According to PBEsol+D3(BJ), the (100) MgPbO2 surface (P4/nmm, no. 129) (4.8 Å film) (remark: doubtful: it includes the strain energy of another functional's geometry) has a surface energy of 1.6 J/m2. According to PBEsol+D3(BJ), the (101) rutile GeO2 surface (4.8 Å film) (remark: doubtful: it includes the strain energy of another functional's geometry) has a surface energy of 1.6 J/m2. At the PBEsol level, the (100) NbWSi4 surface (C2/m, no. 12) (12.0 Å film) shows a surface energy of 2.4 J/m2. According to PET-MAD-S 1.6 (machine-learned potential), the (110) AlAs surface (12.0 Å film) has a surface energy of 0.8 J/m2. According to PBEsol, the (001) orthorhombic NaTaO3 surface (Pnma, no. 62) (8.2 Å film) has a surface energy of 1.3 J/m2. According to PBEsol, the (11-20) InScSe3 surface (P63/mmc, no. 194) (4.3 Å film) has a surface energy of 0.3 J/m2. At the LDA level, the (10-10) cinnabar-type HgSe surface (13.5 Å film) (remark: doubtful: it includes the strain energy of another functional's geometry) shows a surface energy of 0.5 J/m2. According to PBEsol, the (010) ordered Hf0.5Zr0.5C surface (Pmmn, no. 59) (7.0 Å film) has a surface energy of 1.9 J/m2. At the r2SCAN level, the (100) surface of HfTiGe2Si2 (C2) (6.6 Å film) (remark: doubtful: it includes the strain energy of another functional's geometry) shows a surface energy of 1.7 J/m2. At the PBE level, the (110) surface of CuInTe2 (I-42d) (6.7 Å film) shows a surface energy of 0.3 J/m2. According to PBEsol, the (001) surface of B20 PtAl (P213) (4.9 Å film) has a surface energy of 1.6 J/m2. At the PET-OMAD-S (machine-learned potential) level, the (11-20) YScAlN3 surface (P3m1, no. 156) (8.0 Å film) shows a surface energy of 2.2 J/m2. According to PBEsol, the (110) L10 PdNi surface (5.6 Å film) has a surface energy of 2.1 J/m2. At the PET-OMAD-S+D3(BJ) (machine-learned potential) level, the (11-20) surface of Sc2InAlN4 (P3m1) (8.7 Å film) shows a surface energy of 1.9 J/m2. According to WC, the (11-20) GaBP2 surface (P3m1, no. 156) (3.5 Å film) (remark: doubtful: it includes the strain energy of another functional's geometry) has a surface energy of 0.6 J/m2. At the WC level, the (100) ordered Hf0.5Ti0.5O2 surface (I-4m2, no. 119) (3.9 Å film) shows a surface energy of 0.8 J/m2. At the r2SCAN level, the (100) O'3-NaNiO2 surface (C2/m, no. 12) (10.0 Å film) shows a surface energy of 1.3 J/m2. At the r2SCAN level, the (100) ordered Si0.5Ge0.5O2 surface (P-421m, no. 113) (4.4 Å film) (remark: doubtful: it includes the strain energy of another functional's geometry) shows a surface energy of 0.5 J/m2. According to SevenNet-l3i5 (machine-learned potential), the (0001) EuCd2As2 surface (P-3m1, no. 164) (21.8 Å film) has a surface energy of 0.4 J/m2. According to r2SCAN, the (11-20) surface of GaAlBi2 (P3m1) (4.5 Å film) has a surface energy of 0.3 J/m2. At the PBE level, the (11-20) RuIr surface (P-6m2, no. 187) (6.8 Å film) shows a surface energy of 3.2 J/m2. According to revPBE, the (10-10) CoZn surface (P6/mmm, no. 191) (7.1 Å film) (remark: doubtful: it includes the strain energy of another functional's geometry) has a surface energy of 1.5 J/m2. At the r2SCAN level, the (100) TiNbO4 surface (I-4m2, no. 119) (3.9 Å film) shows a surface energy of 0.7 J/m2. At the PBE level, the (010) PtPd2Ni3Si3 surface (Amm2, no. 38) (21.3 Å film) shows a surface energy of 1.6 J/m2.